Calculated properties

DD-r²SCAN predicts that the F-H pair (F_O–Hᵢ) in low quartz (SiO₂) (overall spin moment 0 μB when the defect charge is +2, 1 μB when it is +1, metastable arrangement when it is +1) (remark: one charge is never the lowest (negative U); the pair isn't bound at some charges; one vibration describes it poorly; such values missed their lab check) has a Huang Rhys factor (charge +2, from the geometry of charge +1) of 85, an effective phonon energy (charge +2, along the +2/+1 configuration coordinate) of 34 meV, an effective phonon energy (charge +1, along the +2/+1 configuration coordinate) of 17 meV and an emission width at 0 K (hole capture at charge +1) of 0.54 eV.